{"formula": "ZrCrSi", "sg": "Pnma", "case": "(100) surface, ending in Zr over Cr", "xc": "r2SCAN meta-GGA", "perpendicular relaxation of the outermost zirconium atoms away from the slab's central plane [Å]": -0.27}